Calculations on an isolated ZnO(110) slab of 10 cation planes built from the B1 (Fm-3m) phase (2×2 cell, with 5 H2O taken up on each face per 51 Å² cell) with r2SCAN+rVV10 (remark: not checked against measurements) yield a mean cation q_Bader (cation layer 1 from the surface, two-face average) of 1.34 e, a mean cation q_Bader (cation layer 2 from the surface, two-face average) of 1.34 e, a mean cation q_Bader (cation layer 3 from the surface, two-face average) of 1.32 e, a mean cation q_Bader (cation layer 4 from the surface, two-face average) of 1.32 e and a mean cation q_Bader (cation layer 5 from the surface, two-face average) of 1.32 e. Calculations on a vacuum-separated Hf0.5Zr0.5O2 (011) slab containing 8 cation planes and constructed from the non-centrosymmetric orthorhombic structure (space group Pca2_1) (polar axis c, Hf and Zr in alternate planes, with 1 × (O replaced by NH) on each face per 37 Å² cell) with r2SCAN+rVV10 (remark: not checked against measurements; it may have no barrier to the lower form; only metastable) yield an average net cation charge from Bader analysis in cation layer 1, counted from the face with positive bound charge of 2.55 e, an average net cation charge from Bader analysis in cation layer 2, counted from the face with positive bound charge of 2.64 e, an average net cation charge from Bader analysis in cation layer 3, counted from the face with positive bound charge of 2.66 e, an average net cation charge from Bader analysis in cation layer 4, counted from the face with positive bound charge of 2.66 e, an average net cation charge from Bader analysis in cation layer 5, counted from the face with positive bound charge of 2.66 e and an average net cation charge from Bader analysis in cation layer 6, counted from the face with positive bound charge of 2.65 e.